Calculated properties

Formula  Symmetry  System  Method  Remark  Result
ScAlTe2  P-6m2, #187  2 + 2 superlattice  PBEsol  -  bulk modulus 44 GPa
CsSbS2  R3m, #160  -  PBEsol  -  hole mass (harmonic mean over directions) 1.386 m_e
Hf6Ge2N  P-31m, #162  -  PBEsol  -  density of states within about 0.4 eV of the Fermi level 0.725 states/eV per atom; highest zone-centre vibration of the computed cell 408.1 cm⁻¹
ZrSnSi2O8  P2/c  2 + 2 superlattice  MACE-MPA-0+D3(BJ) (machine-learned potential)  -  bulk modulus 218 GPa
Y2Ir3Ga  R-3m  -  MACE-MPA-0 (machine-learned potential)  -  bulk modulus 152 GPa
Zr2HfGeO8  I-4  1 + 1 superlattice  PET-OMAD-S (machine-learned potential)  -  volume 10.8 Å³/atom
BaSrCd2Bi2H2  P2_1/m, #11  2 + 2 superlattice  PBEsol  doubtful  extinction coefficient at 589 nm 1.829
CsScO2  R-3m, #166  -  LDA (VWN)  -  calculated band gap 2.19 eV
Ni3GaTe2  -  two-dimensional crystal, two layers, parallel, Te over Te  r2SCAN+D3(BJ)  -  work function 4.37 eV
NbPtSi  Pnma, #62  -  TM  doubtful: it includes the strain energy of another functional's geometry  energy of formation -0.90 eV/atom
La2Ni2SnSiN2  P4mm, #99  1 + 1 superlattice  SevenNet-0 (machine-learned potential)  -  bulk modulus 134 GPa
BaSrZr2As4  P-3m1, #164  2 + 2 superlattice  r²SCAN  -  energy of formation -1.35 eV/atom